Calculated properties

CH3NCH2 adsorbed on the Al/Ir termination of IrAl(110)
functional: detailed balance with unit sticking on optB88-vdW//rev-vdW-DF2
remark: the same calculation in rev-vdW-DF2 missed its lab check on binding energies
log₁₀ of the desorption rate coefficient in s⁻¹ at 200 °C: 1.9
log₁₀ of the desorption rate coefficient in s⁻¹ at 300 °C: 4.8
log₁₀ of the desorption rate coefficient in s⁻¹ at 400 °C: 6.7

HCN adsorbed on the TiSi2 (131) facet terminated by silicon and titanium (C54 structure, a axis shortest, c axis longest)
functional: detailed balance with unit sticking on rev-vdW-DF2
remark: this method missed its lab check on binding energies; the surface itself rearranges
log₁₀ of the desorption rate coefficient in s⁻¹ at 200 °C: -4.6
log₁₀ of the desorption rate coefficient in s⁻¹ at 300 °C: -0.8
log₁₀ of the desorption rate coefficient in s⁻¹ at 400 °C: 1.8